We ran r2SCAN+rVV10, against HSE06's band edges on interstitial H in TbBi3Se6 in P21/m (remark: 4f levels left out) and found that its donor ionization energy is 0.53 eV, its acceptor level above the VBM is 0.87 eV and its deepest defect level measured from the nearest band edge is 0.53 eV.
When H in an interstitial position (H_i) in BiLaO3 in R3c is calculated with r2SCAN, against HSE06's band edges, the donor ionization energy is 1.46 eV, the deepest defect level measured from the nearest band edge is 1.46 eV, the acceptor level above the VBM is 2.93 eV and the formation energy of interstitial H⁺ with the Fermi level at the valence band maximum is -1.34 eV.